Calculated properties

At the HSE06 hybrid DFT level, AlHfZr in P6_3/mmc shows an elastic constant C33 of 202.7 GPa, an elastic constant C44 of 72.25 GPa, a highest phonon frequency at q = 0 for the cell used in the calculation of 301.8 cm⁻¹, a mixing enthalpy with respect to P63/mmc Zr2Al and P63/mmc Hf2Al of 9.452 meV per atom, a Voigt-Reuss-Hill Poisson ratio ν_VRH of 0.264 and a longitudinal wave speed cL in a polycrystal of 4.929 km/s.